DFT results

PBEsol on HSE06 geometries predicts that Fe on Si's site in α-quartz SiO2 [P3221] (charge +1, spin 3/2, about C2 symmetry, nucleus: O with 2 Si at 1.60 to 1.63 Å, 4.22 Å from the atom with the most spin, mean of 2 alike, the higher in isotropic coupling's size of 2 such) has an isotropic hyperfine parameter a for ¹⁷O of 0.10 MHz, an axial component of the ¹⁷O hyperfine tensor, (A∥ − A_iso)/2 of 0.42 MHz, a CQ(¹⁷O) of -5.15 MHz and a net spin within the atom's Voronoi cell of -0.005 electrons.
r2SCAN on HSE06 geometries predicts that Al on Hf's site in HfO2 [Pca21] (charge 0, spin 1/2, about C1 symmetry, nucleus: O with 1 Al at 1.97 Å and 2 Hf at 2.36 to 2.44 Å, with the most spin) (remark: a lower, rearranged state exists; the electron may be partly the host's own) has a CQ(¹⁷O) of -11.7 MHz and a net spin within the atom's Voronoi cell of 0.742 electrons.
harmonic transition-state theory on rev-vdW-DF2 predicts that the dissociation step *SiHOH → *OH + *SiH on the (321) facet of Mo (remark: this method missed its lab check on barriers; further bonds break past the saddle) has a log10 of the forward rate constant in s⁻¹ at 200 °C of 10.3, a log10 of the forward rate constant in s⁻¹ at 300 °C of 10.6, a log10 of the forward rate constant in s⁻¹ at 400 °C of 10.9 and a log10 of the site-normalized backward rate constant in s⁻¹ at unit coverages, 300 °C of 3.9.
ωB97M-V with measured sublimation enthalpies predicts that the reaction Rh(EtCp)(cod)(g) + 9/4 (CH3)3CNH2(g) → Rh(s) + 87/8 C2H4(g) + 9/4 HCN(g) (cod: 1,5-cyclooctadiene) (remark: this method missed its lab check) has a heat of reaction at 298 K (ΔH) of 10.31 eV.